wet-etch step in which aqueous H2O2 breaks the In-O bond of the In2O3 cluster model In(OH)F(H2O)-OIn(OH)2(H2O) while keeping its own O-O bond, extra explicit waters: 3, etchant: 1 M, path: new group binds to the metal first / ωB97M-V/SMD//B3LYP-D4 (remark: this method missed its lab check; the change with temperature is unreliable; the metal has fewer neighbors than in many solids, so may react far more easily than its film; the metal may hold too few waters; ωB97M-V's barriers on metals are below measured ones; forms with a further bridge, which can be much lower, were left out) / ΔG‡ at 80 °C (maximum rise in G from the reactants or any prior on- or off-path minimum): 49.9 kJ/mol / lg(k/s⁻¹) per bond from Eyring theory at 80 °C and c(etchant) = 1 mol/L: 5.5
Si0.5Ge0.5(100)-(2×1), with one Cl on each dimer atom, etch step (*Ge)(*Si)(*SiCl)GeCl + H(g) → (*Ge)(*SiCl)GeHCl + *Si• (H• breaking the Ge-Si back bond, from the Ge side), at a site with one Ge that starts bonded to Cl at 2.16, Si at 2.41, Si at 2.47 and Ge at 2.44 Å, whose 2.41 Å bond breaks, 1.22 nm² cell / r²SCAN+rVV10 (remark: its k-points omit Γ, so the gap may be too wide; one random arrangement of the alloy) / slab valence band maximum (VBM) including surface states, relative to vacuum, before reaction: -6.30 eV / pre-reaction lowest unoccupied energy level of the slab with respect to vacuum: -4.82 eV
P-site vacancy close to the Al2O3/InP(001) interface (In-terminated substrate), 1.9 Å into the InP from interface 2, the lower cation-terminated (001) face of InP against Al2O3, at a site bonded to 4 In / HISS (remark: one site in one model; one charge is only metastable; the same calculation in HSE06 missed its lab check) / -1/-2 trap level above the InP valence band edge: 2.12 eV / -2/-3 trap level above the InP valence band edge: 2.04 eV
Ag(111)/w-ZnO(0001)/Ag(111) capacitor in short circuit, 8 cation layers thick, fcc Ag strained to match the film, abrupt interfaces, single domain, layers numbered along the polarization direction / r²SCAN+rVV10 (remark: not checked against measurements) / layer-resolved out-of-plane cation–anion polar shift (cation layer 1): 0.63 Å / layer-resolved out-of-plane cation–anion polar shift (cation layer 2): 0.62 Å / layer-resolved out-of-plane cation–anion polar shift (cation layer 3): 0.62 Å / layer-resolved out-of-plane cation–anion polar shift (cation layer 4): 0.62 Å / layer-resolved out-of-plane cation–anion polar shift (cation layer 5): 0.62 Å / layer-resolved out-of-plane cation–anion polar shift (cation layer 6): 0.62 Å